DFT results

We ran r²SCAN+rVV10 on Ru₄FeHfGe₂ (R-3m, No. 166) and found that its formation energy is -0.46 eV/atom.
We ran DFT-r2SCAN on In₅Au₄Y₃ (P-43m, No. 215) and found that its formation energy is -0.66 eV/atom.